DFT results

- diamond cubic silicon in Fd3̄m, vacancy-vacancy pair (V_Si–V_Si), charge -1, spin 1/2, about Cs symmetry, nucleus: Si with 3 Si at 2.36 to 2.40 Å, 3.58 Å from the atom with the most spin, mean of 2 alike: r²SCAN on HSE06 geometries (remark: the ground state is unsure; may not be the lowest state of this charge; may be spin-contaminated; not the lowest state that a search found; the isotropic part lacks core polarization) Fermi-contact hyperfine coupling a for silicon-29 -370 MHz, A_dip(²⁹Si) (A∥ = A_iso + 2A_dip) -18.5 MHz
- alpha-quartz SiO2 in P3221, Ge on Si's site next to P on Si's site, charge 0, spin 1/2, about C1 symmetry, nucleus: Si with 4 O at 1.60 to 1.62 Å, 3.19 Å from the atom with the most spin: PBEsol on HSE06 geometries (remark: this charge is never the stable one; the isotropic part lacks core polarization) Fermi-contact hyperfine coupling a for silicon-29 -37.4 MHz, A_dip(²⁹Si) (A∥ = A_iso + 2A_dip) -1.83 MHz
- 4H-silicon carbide in P6₃mc, Mn-on-Si substitution (Mn_Si), 4H polytype, charge -1, spin 2, on the quasi-cubic site of Si, about Cs symmetry, nucleus: Si with 4 C at 1.83 to 1.90 Å, 3.09 Å from the atom with the most spin, mean of 2 alike, the higher in isotropic coupling's size of 2 such: HSE06 (remark: the isotropic part lacks core polarization) Fermi-contact hyperfine coupling a for silicon-29 -8.16 MHz, A_dip(²⁹Si) (A∥ = A_iso + 2A_dip) -0.64 MHz
- sinoite (disilicon dinitride oxide), Ti-on-Si substitution (Ti_Si), charge -1, spin 1/2, about C1 symmetry, nucleus: Si with 1 O at 1.63 Å and 3 N at 1.67 to 1.74 Å, 3.01 Å from the atom with the most spin: PBEsol on HSE06 geometries (remark: the isotropic part lacks core polarization) Fermi-contact hyperfine coupling a for silicon-29 -42.4 MHz, A_dip(²⁹Si) (A∥ = A_iso + 2A_dip) -1.75 MHz
- beta-silicon nitride in P6₃/m, Ta in an interstitial position (Taᵢ), charge +2, spin 3/2, about S6 symmetry, nucleus: Si with 4 N at 1.72 to 1.79 Å, 3.47 Å from the atom with the most spin, mean of 6 alike: HSE06 (remark: the isotropic part lacks core polarization) Fermi-contact hyperfine coupling a for silicon-29 -8.11 MHz, A_dip(²⁹Si) (A∥ = A_iso + 2A_dip) -0.48 MHz